- NaCaLaBr6 (P3): HSE06 hybrid DFT calculated bandgap energy 5.09 eV
- NbLiTe2 (P63/mmc, No. 194): DFT (PBEsol) V/N 22.0 Å3/atom
- ordered Ta0.5Nb0.5Ir3 (P-6m2, No. 187): MACE-MPA-0 (machine-learned potential) V/N 15.1 Å3/atom
- HfCrCN (P21/c, No. 14): r2SCAN meta-GGA ΔEf -0.92 eV per atom
- hexagonal Ta2N (P-31m, No. 162), +2.4% axial strain in the [1-100] direction: optPBE-vdW calculated bandgap energy 0.00 eV; vs measured: unstrained Ta2N (hexagonal, P63/mmc): band gap 0 eV (metallic, no gap)
- MnLaSbO6 (P312, No. 149), +2% equibiaxial strain in (0001): rVV10+U highest spin moment of any atom 2.993 μB, strain energy Es 8.379 meV per atom, average in-plane stress (σxx + σyy)/2 (tensile > 0) 4.821 GPa
- PtSCl2 (P-1, No. 2), -2.4% equibiaxial strain in (100): GLLB-SC calculated minimum direct energy gap 3.098 eV
- Cd2YbP2 (P-3m1, No. 164): r2SCAN meta-GGA lowest zone-center optical phonon frequency (negative if imaginary) 80.13 cm⁻¹
- Ti3SiO (Pm-3m, No. 221): DFT (PBEsol) ΔEf -1.35 eV per atom
- Pt6Hf2C (Fm-3m, No. 225): PBEsol+SOC electronic density of states near the Fermi level (within about 0.2 eV) 0.740 states/eV per atom
- NiCoAl3 (P3m1, No. 156): DFT (PBEsol) (remark: without LO-TO splitting) top zone-centre optical mode 383 cm⁻¹
- CdCu2SiS2Te2 (C2, No. 5): r2SCAN meta-GGA hole effective mass (harmonic mean over directions) 0.297 m0, median of the optical transition energies 4.414 eV
- GaNiHf (P-62m, No. 189), +1.5% equibiaxial strain in (0001): r2SCAN meta-GGA unit cell dimension a 6.918 Å, c 3.325 Å, ρ_calc 11.10 g cm⁻³, mean NN distance 2.565 Å, shortest center-to-vertex distance in the Ni coordination polyhedron 2.462 Å, largest Ni–ligand distance in the first coordination shell 2.767 Å
- C10H12Br2CuN4O2 (P-1, No. 2), pressure: 2 GPa: r2SCAN+D3(BJ) calculated bandgap energy 0.88 eV
- Al4Hf5 (P63/mcm, No. 193): PET-OMat-S (machine-learned potential) bulk modulus 108 GPa
- TaTe2 (R3m), at 6 GPa: BEEF-vdW electronic density of states near the Fermi level (within about 0.2 eV) 0.870 states/eV per atom, average vF 2.696 10⁵ m/s, arithmetic mean of the Voigt and Reuss shear moduli 36.93 GPa, isotropic Young's modulus in the Voigt–Reuss–Hill (VRH) scheme 93.79 GPa, elastic stiffness c11 136.3 GPa, elastic stiffness c12 50.90 GPa
- CaTiPb2O6 (F-43m): HSE06 hybrid DFT calculated minimum direct energy gap 3.566 eV, median of the optical transition energies 7.476 eV
- Au2Lu (P6/mmm, No. 191), +1.2% axial strain in the [0001] direction: WC electronic density of states near the Fermi level (within about 0.2 eV) 0.612 states/eV per atom, average vF 5.957 10⁵ m/s, strain energy Es 0.973 meV per atom, tension-positive uniaxial stress 1.356 GPa
- CuNb2 (P63/mmc, No. 194), pressure: 10 GPa: r2SCAN meta-GGA electronic density of states near the Fermi level (within about 0.2 eV) 0.815 states/eV per atom
- Ge6Se5Te (C2/m, No. 12), -2% equibiaxial strain in (010): DFT (PBEsol) strain energy Es 7.968 meV per atom, average in-plane stress (σxx + σyy)/2 (tensile > 0) -2.987 GPa
- Y4Si5Ge (C2/m), +1% uniaxial strain along [001], other dimensions held: DFT (PBEsol) electronic density of states near the Fermi level (within about 0.2 eV) 0.275 states/eV per atom, strain energy Es 0.880 meV per atom, tension-positive uniaxial stress 1.470 GPa
- AlGaO3 (C2/c), on the lattice of ScGaO3: r2SCAN meta-GGA hole effective mass (harmonic mean over directions) 2.737 m0
- Ta4ZrFe5 (P4/mmm), at 6 GPa: r2SCAN meta-GGA calculated bandgap energy 0.00 eV
- W2PbSrO8 (I-4, No. 82): DFT (PBEsol) (remark: doubtful: two programs disagree under PBEsol) electron effective mass m* 1.42 m0